Simulation summary

| Formula | Symmetry | Functional | Density-of-states mass of the electrons [mₑ] | Electron mass in the lightest direction [mₑ] | Electron mass in the heaviest direction [mₑ] | Electrons' distance to the next band at their edge [eV] | Density-of-states mass of the holes [mₑ] | Hole mass in the lightest direction [mₑ] |
|---|---|---|---|---|---|---|---|---|
| BiGeSbO6 | P312 | r²SCAN | 0.45 | 0.37 | 0.72 | 1.76 | 1.04 | 0.49 |
| tetragonal Hg2LiAsI2 | I-42d | r2SCAN+rVV10 | 0.16 | 0.16 | 0.17 | 2.87 | 2.61 | 1.20 |
| monoclinic Bi2ICl | C2/m | r2SCAN+rVV10 | 0.23 | 0.18 | 0.44 | 0.35 | 0.45 | 0.22 |
| α-PbCsI3 | - | r2SCAN+rVV10 | 0.73 | 0.21 | 0.21 | 0.00 | 0.14 | 0.15 |
| cubic Sn2K2O3 | - | r²SCAN | 2.51 | 0.95 | 0.95 | 0.21 | 0.26 | 0.27 |
| monoclinic OsSbSe | P2_1/c | r²SCAN | 2.30 | 1.12 | 3.44 | 0.37 | 4.41 | 0.62 |
| rhombohedral Ta2MgK2O7 | R-3m | r²SCAN | 0.64 | 0.62 | 0.67 | 1.47 | 4.79 | 2.09 |
| cubic MnLiSb | F-43m | r²SCAN | 0.86 | 0.85 | 0.85 | 0.39 | 1.48 | 1.27 |